DFT results

crystal  system  functional  remark  initial-state O 1s binding-energy shift caused by the defect (one atom 3.7 Å from the defect's centre, the higher in value of 2 sorts there) [eV]  initial-state O 1s binding-energy shift caused by the defect (one atom 3.8 Å from the defect's centre, the lower in value of 2 sorts there) [eV]  initial-state O 1s binding-energy shift caused by the defect (one atom 3.8 Å from the defect's centre, the higher in value of 2 sorts there) [eV]
SiO$_2$ film on the Si(110) substrate in model 2  Si dangling bond (backed by three O) (charge +1; 3.2 Å into the amorphous SiO2 from the interface; nearest its centre are Si at 0.0 Å, O at 1.6 Å and O at 1.6 Å) in a stack  PBEsol on HSE06 geometries  atoms' shifts narrowly missed their lab check; one small model of the interface  1.16  0.62  0.98